1. Mg2Hf2Pt3 [R3m], Pb substituting for Mg (13-fold site), 1 in 8: HSE06 hybrid DFT (remark: doubtful: it includes the strain energy of another functional's geometry) substitutional energy 1.6 eV
2. Ti5Rh3 [Im-3m], Cu dopant on a Rh site, on 1 of 12 sublattice sites: PET-OMat-S (machine-learned potential) substitutional energy 1.6 eV
3. chalcopyrite AgInSe2 [I-42d], Ir substituting for Ag, 1 in 8: vdW-DF-cx (remark: doubtful: it includes the strain energy of another functional's geometry) substitutional energy 2.4 eV
4. plutonium trihydride [P-3m1], Zr dopant on a Pu site, on 1 of 12 sublattice sites: SevenNet-0 (machine-learned potential) substitutional energy 1.5 eV
5. Rh2AgSe4 [I41/amd], Cl dopant on a Se site, on 1 of 16 sublattice sites: PET-OMat-S (machine-learned potential) substitutional energy -0.5 eV
6. nickel tantalate [P42/mnm], Sc dopant on a Ta site, on 1 of 8 sublattice sites: r2SCAN meta-GGA substitutional energy 2.2 eV
7. WMo2Cr [P4/mmm], Nb dopant on a Mo site, on 1 of 16 sublattice sites: HSE06 hybrid DFT substitutional energy -0.3 eV
8. Zr5Pb3O [P63/mcm], F dopant on an O site, on 1 of 4 sublattice sites: HSE06 hybrid DFT substitutional energy 1.1 eV
9. Au3Ag [I4/mmm], Li dopant on an Au site (site 1 of 2), on 1 of 24 sublattice sites: r2SCAN+rVV10+SOC (remark: doubtful: it includes the strain energy of another functional's geometry) substitutional energy -1.0 eV
10. In3Ga2AlAs6 [Pmm2], Zn dopant on a Ga site, on 1 of 4 sublattice sites: DFT-LDA (remark: doubtful) substitutional energy 0.7 eV
11. CuBC4N4 [P-43m], Te substituting for Cu, 1 in 4: HSE06 hybrid DFT substitutional energy 3.4 eV
12. PuRh3 [Pm-3m], Sn substituting for Rh, 1 in 24: HSE06 hybrid DFT (remark: doubtful: the cells may be in different spin or electronic states, so their differences needn't come from the stated change) substitutional energy -30.7 eV
13. NbPt6In [P4/mmm], Ta dopant on a Nb site, on 1 of 4 sublattice sites: GAM (remark: doubtful: it includes the strain energy of another functional's geometry) substitutional energy -0.2 eV
14. NaCd4As3 [R-3m], Bi dopant on a Cd site (4-fold site), on 1 of 16 sublattice sites: r2SCAN-L (remark: doubtful: it includes the strain energy of another functional's geometry) substitutional energy 1.3 eV
15. L10 VIr, Zn dopant on a vanadium site, on 1 of 16 sublattice sites: PET-OMAD-S (machine-learned potential) substitutional energy 0.7 eV
16. In3Te4 [R-3m], Bi dopant on an In site (site 1 of 2), on 1 of 12 sublattice sites: DFT-LDA (remark: doubtful: it includes the strain energy of another functional's geometry) substitutional energy 0.5 eV